First-principles data

compound, case, method, remark, base-10 logarithm of the unimolecular rate constant from the adsorbed state in s⁻¹ at 250 °C
amorphous HfO2 with 6.7×10¹⁴ OH/cm², "reaction O-H* + HfCp2Me2 → O-Hf(C5H5)Me2* + CpH (HfCp2Me2 = bis(cyclopentadienyl)dimethylhafnium) at a full inhibitor layer of acetic acid (bound by AcOH + OH* → C2H3O2* + H2O; 6.7 per nm²), less one molecule per cell,, 1.19 nm² supercell, gas pressure 10 Pa", transition-state theory on rev-vdW-DF2//r2SCAN+rVV10, "not checked against measurements; a surface atom is drawn up, over an unknown barrier; from a constrained structure, not a true saddle; one patch of a glass that a learned potential made; with estimated vibrations", -12.6
amorphous Si3N4 with 4.3×10¹⁴ cm⁻² NH2 and 4.3×10¹⁴ cm⁻² NH, "reaction SiMe2Cl2 → SiC2H6Cl* + Cl* (SiMe2Cl2 = dichlorodimethylsilane), 1.16 nm² supercell, gas pressure 10 Pa", transition-state theory on HSE06-D3(BJ)//r2SCAN+rVV10, r2SCAN+rVV10 missed its lab check on sticking probabilities; its edge-sharing tetrahedra may be unusually reactive; one patch of a glass that a learned potential made; the slab has a lower form; with estimated vibrations, 4.0